Simulation summary

When Te5 Zr1 (Cmcm) is calculated with rev-vdW-DF2 (remark: doubtful: the k-points may have missed a band edge, or a crossing of bands), the calculated energy gap between occupied and unoccupied states is 0.059 eV.
We ran HSE06 on Al1 Cd1 In1 O4 (R3m) and found that its calculated band gap is 2.4 eV.
When the (0001) surface of beta-Si3N4 (t_film = 7.3 Å) is calculated with PBEsol, the ionisation energy is 5.8 eV.
We ran MACE-MPA-0 (machine-learned potential) on a neutral missing arsenic atom (VAs) (site 2 of 5) in As5 Ga4 In1 (Cm) (vs. pure elements, 30 atoms/cell) and found that its E_form is 2.8 eV.
When the (11-20) surface of As1 Cd2 Mg1 P1 (P3m1) (t_film = 6.3 Å) is calculated with LDA, the electron affinity is 5.1 eV.
We ran PBE on the (10-10) surface of Cd1 Sn2 Te3 (P-3m1) (t_film = 11.6 Å) and found that its specific surface energy is 0.3 J m⁻².
We ran HSE03 on a neutral missing phosphorus atom (VP) (site 2 of 2) in Al4 As1 P3 (P-4m2) (biaxial ε_∥ = +1.5% on (001), 32 atoms/cell) (remark: doubtful) and found that its calculated largest energy gap near the Fermi level is 1.008 eV and its cell spin magnetic moment is 1 μB.
When hcp Mg (P6_3/mmc) is calculated with PBEsol, the lattice parameter a is 3.175 Å, the unit cell dimension c is 5.153 Å, the ρ is 1.794 g/cm^3, the mean nearest-neighbour (NN) spacing is 3.162 Å and the min. internuclear distance is 3.162 Å. When it is measured, a = 3.209, c = 5.209 Å (hcp) and the density is 1.7 g/cm³ (hexagonal).